compound; space group; functional; remark; formation energy referenced to the Pbcn phases of In2O3 and Al2O3 [meV/atom]
Al3In5O12; P1; PBEsol; doubtful: it includes the strain energy of another functional's geometry; 15.09